Calculated properties

CoO2Zn in No. 166 (initially C2/m) was studied in PBE, where its Fermi velocity averaged over the Fermi surface equals 1.197 10⁵ m/s, its spin polarization P close to the Fermi level equals -99.84 %, its largest on-site spin moment equals 2.565 μ_B and its energy difference ΔE with respect to the P3m1 phase equals 110.2 meV per atom.
Within revPBE, NaCl-type cerium monosulfide is found to have a Fermi velocity averaged over the Fermi surface of 1.221 10⁵ m/s.
Within PBEsol, TiTaAl2 in P4/mmm (remark: doubtful) is found to have a Fermi velocity averaged over the Fermi surface of 3.831 10⁵ m/s.
Within PBEsol, Sn3Y in No. 225 (cell parameters taken from YCd3) (remark: doubtful) is found to have a Fermi velocity averaged over the Fermi surface of 6.244 10⁵ m/s.